TiC (P3m1)
functional: PET-OMat-S (machine-learned potential)
formation energy from the elements: 0.05 eV per atom
lab value: TiC (B1, Fm-3m): formation enthalpy = -179.6 kJ/mol, or -0.9307 eV/atom (298 K)

Zn₄Se₃Te (#8), uniaxial [010] strain of +3%, laterally clamped
functional: PBE
calculated band gap: 0.78 eV

Ga₄Br₇ (#166)
functional: r²SCAN
ρ: 3.959 g/cm³
mean NN distance: 2.566 angstrom
a-axis length: 7.361 angstrom
cell length c: 44.96 angstrom
mean distance between the Ga site and its first-shell neighbors: 2.831 angstrom

Cd₂HgS₃ (#156), -1% biaxial strain parallel to (0001)
functional: PET-OMAD-S (machine-learned potential)
softest optical mode frequency at q = 0 (negative if unstable): 26.06 cm^-1

NaLaS₂ (sodium lanthanum sulfide) (#166)
functional: PBE
calculated band gap: 2.57 eV

TaNbO5 (P21/m), +1.5% biaxial strain in the (001) plane
functional: PET-OMAD-S (machine-learned potential)
E_strain: 7.336 meV per atom
direction-averaged in-plane stress σip (positive for tension): 5.899 GPa

TiCo₂Hg (#225), cell parameters taken from TiCo₂Sn
functional: PBE
mean NN distance: 2.636 angstrom
⟨dNN⟩ (Hg site, 8-fold coordination): 2.636 angstrom

Ga₃Al₂AsSb₄ (#44), +4.5% [100]/[001] shear strain
functional: r²SCAN
calculated band gap: 0.55 eV